Simulation summary

Formula  Space group  System  Method  Remark  Result  expt.
(1 0 0)-oriented R-diniobium pentoxide surface  -  19.4 Å thick film  HSE06@PBE  -  IP 7.06 eV  Nb2O5 (phase not stated): ionisation energy = 7.79 eV
Al4S2SeTe  -  2D sheet  RPBE  doubtful  electron affinity χ 3.48 eV  -
ordered Ta1.5Nb0.5O5  Amm2  -  DFT-PBE  -  volume 17.7 Å³/atom  -
(0 0 1)-oriented pyrite ferrous disulfide surface  Pa-3  10.6 Å thick film  DFT-PBE  doubtful  IP 4.97 eV  -